compound & space group & case & functional & DOS within ~0.4 eV of E_F [states/eV per atom] \\
\hline
rhombohedral TaW7 & R-3m & - & DFT (PBEsol) & 0.381 \\
trigonal Hf2TaS4Se2 & P3m1 & neutral Ta_Hf defect (next to 6 S), 36-atom cell & hybrid DFT (HSE06) & 0.285 \\